Within r2SCAN+rVV10, an isolated slab of 6 cation layers cleaved from bulk rutile TiO<sub>2</sub> (P42/mnm) along the (110) plane (2×1 in-plane supercell, bare slab, 2 Sm replacing Ti plus 1 O vacancy in a 38 Å² cell, dopants in the topmost cation layer) (remark: not checked against measurements; includes a lasting rearrangement of the host) is found to have a mean effective co-ordination number of samarium of 6.2, a mean Sm–ligand bond length of 2.330 Å, a mean QTAIM charge of Sm of 2.13 e, a distance between the two closest Sm atoms of 3.19 Å, a separation of the closest Sm–V_O pair of 1.49 Å and a mean bond-vector change far from the dopant atoms of 0.03 Å.